DFT results

Q: What does LAK give for Nb₂BO (space group R3̄m)?
A: The N(E) within ~0.2 eV of EF is 0.262 states/eV per atom and the mean Fermi speed is 7.716 10⁵ m/s.

Q: What does AM05 give for Sc₄IrPtGa₂ (space group R3̄m) (+1.6% biaxial strain in the (0001) plane)?
A: The N(E) within ~0.2 eV of EF is 0.498 states/eV per atom.

Task: estimate the DFT (PBE) result for ordered Ge₀.₅Si₂Sn₀.₅C₂ (space group P3m1) (remark: doubtful).
Answer: N(E) within ~0.2 eV of EF 0.183 states/eV per atom

Task: estimate the DFT (PBEsol) result for TaReSSe₃ (space group P3m1).
Answer: N(E) within ~0.2 eV of EF 0.742 states/eV per atom and highest spin moment of any atom 0.101 Bohr magnetons

Task: estimate the DFT (PBEsol) result for Mg₂PdZn (space group P4/mmm) (-3% uniaxial strain along [110], other dimensions held).
Answer: N(E) within ~0.2 eV of EF 0.301 states/eV per atom and σ (uniaxial, tension positive) -5.267 GPa

Q: What does PBEsol+D3 give for Si₂CGe (space group P3m1)?
A: The N(E) within ~0.2 eV of EF is 0.232 states/eV per atom.

Q: What does DFT (PBE) give for Au₂In₃Sb (space group R3m) (-1% biaxial strain in the (0001) plane)?
A: The N(E) within ~0.2 eV of EF is 0.362 states/eV per atom and the mean biaxial stress (tension positive) is -0.818 GPa.

Q: What does SCAN give for Ru₃Ir (space group P3̄m1) (+1% biaxial strain in the (11-20) plane)?
A: The N(E) within ~0.2 eV of EF is 0.790 states/eV per atom.

Q: What does DFT (PBE) give for TiPd₂Te₄Se₂ (space group P3m1)?
A: The N(E) within ~0.2 eV of EF is 0.525 states/eV per atom.

Q: What does DFT-LDA give for WTi₃Si₄ (space group Pmm2) (at 2 GPa)?
A: The N(E) within ~0.2 eV of EF is 0.515 states/eV per atom.

Task: estimate the DFT (PBEsol) result for RuCu₃ (space group P4/mmm).
Answer: N(E) within ~0.2 eV of EF 0.799 states/eV per atom and mean Fermi speed 4.259 10⁵ m/s

Q: What does DFT (PBE) give for Ir₂NiSi₆ (space group Immm)?
A: The N(E) within ~0.2 eV of EF is 0.250 states/eV per atom.